crystal, space group, functional, remark, result
Zn₂CoAsO₆, C2/c, r2SCAN+U, -, avg. Bader charge (Zn) 1.36 e; avg. Bader charge (Co) 1.52 e; avg. Bader charge (As) 2.85 e; avg. Bader charge (O) -1.18 e
BaPt2GaGe, P4/nmm, r2SCAN meta-GGA, -, σ_abs/V for a small spherical nanoparticle in water at λ = 400–700 nm 26 μm²/μm³; σ_abs/V for a small spherical nanoparticle in water at λ = 700–1350 nm 6.3 μm²/μm³
La₅Cu₂Sb, I4/mcm, r2SCAN meta-GGA, -, 5d orbital population per La atom (occupied states) 2.3; occupied La 5d band center relative to the Fermi level -1.50 eV; 4f orbital population per La atom (occupied states) 0.1; occupied La 4f band center relative to the Fermi level -1.31 eV; 3d orbital population per Cu atom (occupied states) 9.6; occupied Cu 3d band center relative to the Fermi level -3.12 eV
Rb₂DyYS₄, P2/m, r2SCAN+rVV10, 4f levels left out, hull distance 0.0 meV/atom; mass per unit volume 4.25 g/cm^3